DFT results

| Compound | Symmetry | Functional | Remark | Alloy formation enthalpy from the C2/m parent compounds Hf$_{3}$Se$_{4}$Te$_{2}$ and Sn$_{3}$Se$_{4}$Te$_{2}$ [meV/atom] |
|---|---|---|---|---|
| Hf2SnSe4Te2 | C2/m | optPBE-vdW | doubtful: the cell and its end members may not have kept one structure | 50.85 |